compound & case & theory & remark & tilt of the tails from the surface normal [degrees] \\
\hline
bare (101) surface of anatase TiO2 & ordered monolayer of the phosphonic acid C11H26NO3P (R-PO(OH)2 → RPO3H* + H*, R = 11-aminoundecyl, H* on a surface anion), 1-molecule cell, 2.58 molecules/nm² & rev-vdW-DF2 & this kind of calculation missed its lab check; such tilts were far too large & 64 \\
hydroxylated m-HfO2(-111) (terminal OH: 2.3 per nm², bridging OH: 2.3 per nm²) & ordered monolayer of the aminosilane C22H49NSi (O-H* + R-SiMe2(NMe2) → O-SiMe2R* + HNMe2, R = octadecyl), 1-molecule cell, 2.29 molecules/nm² & rev-vdW-DF2 & this kind of calculation missed its lab check; such tilts were far too large & 66 \\
bare ZnO(10-10) in the wurtzite structure & ordered monolayer of the carboxylic acid C5H10O2 (R-COOH → RCOO* + H*, R = butyl, H* on a surface anion), 1-molecule cell, 2.98 molecules/nm² & rev-vdW-DF2 & this kind of calculation missed its lab check; such tilts were far too large & 62 \\
clean Pt(111) & ordered monolayer of the phosphonic acid C10H6F17O3P (R-PO(OH)2 → RPO3H* + ½ H2, R = 1H,1H,2H,2H-perfluorodecyl), 1-molecule cell, 2.5 molecules/nm² & rev-vdW-DF2 & this kind of calculation missed its lab check; such tilts were far too large & 55 \\
pristine RuAl(110) & ordered monolayer of the phosphonic acid C6H6F9O3P (R-PO(OH)2 → RPO3H* + ½ H2, R = 1H,1H,2H,2H-perfluorohexyl), 1-molecule cell, 2.66 molecules/nm² & rev-vdW-DF2 & this kind of calculation missed its lab check; r2SCAN+rVV10's magnetism here may be an artefact; such tilts were far too large & 57 \\
clean Ag(111) & ordered monolayer of the alkyne C20H38 (R-C≡CH → RCC* + ½ H2, R = octadecyl), 1-molecule cell, 4.63 molecules/nm² & rev-vdW-DF2 & this kind of calculation missed its lab check; such tilts were far too large & 38 \\
pristine ZrN(100) & ordered monolayer of the thiol C18H38S (R-SH → RS* + ½ H2, R = octadecyl), 1-molecule cell, 4.77 molecules/nm² & rev-vdW-DF2 & this kind of calculation missed its lab check; such tilts were far too large & 28 \\
hydroxyl-terminated α-Al2O3(0001) (bridging OH, 15.3 nm⁻²) & ordered monolayer of the silanetriol C6H7F9O3Si (O-H* + R-Si(OH)3 → O-Si(OH)2R* + H2O, R = 1H,1H,2H,2H-perfluorohexyl), 1-molecule cell, 2.56 molecules/nm² & rev-vdW-DF2 & this kind of calculation missed its lab check; such tilts were far too large; the silanes aren't cross-linked & 41 \\